First-principles data

At the DD-PBE0 on HSE06 geometries level, Fe on Ga's site next to O on N's site in wurtzite GaN (P63mc) (charge 0, spin 2, about Cs symmetry, nucleus: Fe with 3 N at 1.98 to 2.07 Å and 1 O at 2.20 Å, part of the defect and with the most spin) (remark: transition-metal guests' couplings missed their lab check; the orbital term is left out, and may be large) shows an A_iso(⁵⁷Fe) of -10.5 MHz and an axial component T of the ⁵⁷Fe hyperfine tensor (A∥ = a_iso + 2T) of 5.66 MHz.
According to r2SCAN, a Ga atom (bonded to 4 O; 2.71 Å from the defect) at an O vacancy (charge +2; the missing O was bonded to 3 Ga; nearest metals Ga at 1.4 Å, Ga at 2.0 Å, Ga at 2.3 Å, Ga at 2.7 Å and Ga at 3.3 Å) in Ga₂O₃ (amorphous) (remark: not checked against measurements; a learned potential made the glass; without the cell's charged background, about 0.2 eV higher per unit of positive charge; with the core hole its sign may differ) has an initial-state gallium 1s core-electron binding energy minus its mean value in the film without defects of -0.36 eV and a Ga 1s binding energy shift in the initial-state approximation, relative to the same atom without the defect of 0.16 eV.
According to r2SCAN on HSE06 geometries, a complex of C incorporated on the O sublattice and Ge incorporated on the Al sublattice (C_O–Ge_Al) in α-Al₂O₃ (charge 0, spin 1/2, about C1 symmetry, nucleus: Al with 5 O at 1.88 to 2.03 Å and 1 C at 1.91 Å, 1.91 Å from the atom with the most spin) (remark: the isotropic part lacks core polarization) has an a_iso(²⁷Al) of -28.0 MHz and a b(²⁷Al) = (A∥ − A_iso)/2 of 2.01 MHz.
At the BEEF-vdW on rescaled rev-vdW-DF2 geometries level, boron in-diffusion at the Ni-terminated δ-Ni₂Si(100) surface (lattice setting b < a < c, 1.9 × 10¹⁴ B atoms/cm², initial state the most stable site at depth ≤ 2.15 Å, final state the most stable site at depth 2.15–4.3 Å) (remark: not checked against measurements; a whole plane shifted sideways, so it may depend on the slab's size) shows an overall energy barrier without zero-point correction of 2.05 eV.
According to rev-vdW-DF2, the reaction Ru(tmm)(CO)3* + O* → Ru(CO)3* + CH2C(CH2)CH2O* on Ru(10-15) precovered with 8.9 O per nm² (1.69 nm² cell, tmm: trimethylenemethane) (remark: this method missed its lab check on clean surfaces' barriers; the layer rearranges into a higher form than its reference, and a lower one may exist; an adsorbed state may be short-lived; the layer rearranges into a lower form than its reference; the layer has a lower arrangement that the search missed; the barrier may be far too high, as the path may not begin at the reactant's lowest pose; the search may have missed a lower arrangement of the layer; the barrier may be too low, as DFT didn't follow the whole path; DFT didn't follow the whole path) has a reaction barrier referenced to the separately adsorbed reactants of 2.19 eV.
According to r2SCAN, a complex of an O vacancy and 2 substitutional La (replacing 2 neighboring Hf) close to the amorphous HfO₂/amorphous SiO₂ interface (in the amorphous HfO₂, 2.7 Å away from interface 1) (remark: one site in one model; includes a wider rearrangement of the stack; a lower structure may be missing; not checked against measurements) has a passivation reaction energy (negative if exothermic) exchanging atoms with double hcp La and hcp Hf (Fermi level at mid-gap of amorphous HfO2) of -0.96 eV.
At the r2SCAN level, a Ga atom (bonded to 4 O; 3.81 Å from the defect) at interstitial H (charge -1; as H on metal; nearest metals Zn at 1.7 Å, Ga at 1.7 Å, Zn at 2.8 Å, Ga at 3.1 Å and Ga at 3.1 Å) in a-GaZnO (Ga:Zn = 5:1) (remark: not checked against measurements; a learned potential made the glass; usually not the lowest form at this charge; without the cell's charged background, about 0.2 eV higher per unit of positive charge; with the core hole its sign may differ) shows an initial-state gallium 1s core-electron binding energy minus its mean value in the film without defects of -0.01 eV and a Ga 1s binding energy shift in the initial-state approximation, relative to the same atom without the defect of 0.00 eV.
At the r2SCAN+rVV10 level, the band of the O-H stretch of hydrogen-bonded OH bonded to Si (2 modes per cell) at the reacting site after the step O-H* + MoO2Cl2 → O-MoO2Cl* + HCl on Si₀.₅Ge₀.₅(100) with OH bonded to each dimer's Si and H bonded to its Ge, alternating from side to side along the dimer row (cell covering 1.2 square nanometres) (remark: one random arrangement of the alloy; the product may have lower forms; rough for a hydrogen-bonded group) shows an anharmonicity-corrected wavenumber (Morse model) of 3478 cm^-1.
According to r2SCAN+rVV10, the etch step *InBr + Br2(g) → *InBr-Br + Br (on 1 As), where Br is shared with In (Br2 splitting its Br-Br bond; once the site has reacted with 1 Br2) on pristine InAs(110) surface (simulation cell with a 1.57 nm² cross-section parallel to the surface) (remark: the saddle covers only a later part of the step) has an In-Br separation at the saddle point (bond formed in the reaction) of 3.38 Å, a Br-Br distance at the transition state, a bond that the reaction breaks of 3.46 Å and a lower bound for the TS imaginary mode (magnitude) of 35 cm^-1.
According to r2SCAN ΔSCF on r2SCAN+rVV10 geometries, a C atom (in CO; bonded to O, and to O and C of the surface) of reacted CO (turned into C2H3O (with CH3 from the slab, on O)) on α-cristobalite-type SiO₂(101) with a surface OCH₃ concentration of 4.9 × 10¹⁸ m⁻² (θ = 0.61 nm⁻²) (remark: not checked against measurements; other products may be lower) has an initial-state term of ΔEB(C 1s) relative to C attached to O in CO gas of 0.34 eV.
According to transition-state theory with Eckart tunneling on PW6B95-D3(BJ)//ωB97X-D3(BJ), the gas-phase conversion of AlH(CH₃)₂ to Al(CH₃)₂(PH₂) via protonolysis by PH₃ with release of H₂ (remark: the same calculation in ωB97M-V missed its lab check on rates) has a log10 k at 100 °C (high-pressure limit, k in cm³ molecule⁻¹ s⁻¹) of -21.5, a log10 k at 200 °C (high-pressure limit, k in cm³ molecule⁻¹ s⁻¹) of -19.9, a log10 k at 300 °C (high-pressure limit, k in cm³ molecule⁻¹ s⁻¹) of -18.7 and a log10 k at 400 °C (high-pressure limit, k in cm³ molecule⁻¹ s⁻¹) of -17.9.
At the r2SCAN-D4//ωB97X-D3(BJ) level, the gas-phase dissociative electron attachment e⁻ + NbF4(NHtBu) → NbF3(NHtBu) + F⁻ (remark: not checked against measurements) shows an Eth (thermochemical, 0 K) of 2.15 eV.
According to HSE06, Se on P's site next to a vacancy of P in zinc-blende InP (F-43m) (charge +1, spin 1/2, about C1 symmetry, nucleus: In with 3 P at 2.55 to 2.60 Å and 1 In at 3.14 Å, with the most spin) (remark: this charge is never the stable one) has a Voronoi spin population of the atom of 0.216 electrons, an atomic s spin population ρs (PAW sphere) of 0.060 electrons, a p-projected spin magnetization within the atom's PAW sphere of 0.124 electrons and a d-orbital spin population in the atom's PAW sphere of 0.007 electrons.
At the transition-state theory on r2SCAN+rVV10 level, the reaction O-H* + O-Ti(OtBu)3* → (O)2Ti(OtBu)2* + tBuOH (later ligand exchange; following O-H* + Ti(OtBu)4 → O-Ti(OtBu)3* + tBuOH; the grafted Ti is bonded to one O and one OH of the surface) on hydroxylated anatase TiO2(001), with 4.7 terminal OH per nm² (1.28 nm² cell) (remark: this method missed its lab check on barriers; the products lie above the transition state) shows a log10(k/s⁻¹) at 100 °C of 11.4, a log10(k/s⁻¹) at 200 °C of 11.7, a log10(k/s⁻¹) at 300 °C of 11.9 and a log10(k/s⁻¹) at 400 °C of 12.1.
At the r2SCAN level, α-Ga₂O₃ (R-3c) containing 2.6×10²¹ cm⁻³ substitutional Ta on Ga sites (6.25% site fraction) (periodic array of neutral dopants, at the undoped r2SCAN lattice, site symmetry 3) (remark: not checked against measurements) shows a mean NN distance dNN of Ta of 2.079 Å, a shortest bond length around Ta of 2.039 Å, a maximum nearest-neighbour distance of Ta of 2.118 Å, a distance of Ta from the ideal lattice position of 0.01 Å, a M_tot per dopant of 1.69 μB and an average first-shell distance around the replaced atom in the undoped lattice of 1.999 Å.
According to HSE06 ΔSCF on r2SCAN+rVV10 geometries, a Pt atom (bonded to 8 C) of intact adsorbed Pt(MeCp)Me3 on bare m-HfO₂(1̄11) surface (θ = 0.76 nm⁻²) (remark: not checked against measurements; less sure for a transition metal in a compound) has a core-level Pt 4f7/2 binding-energy shift (relative to Pt bonded to 8 C in gaseous Pt(MeCp)Me3) of 0.08 eV.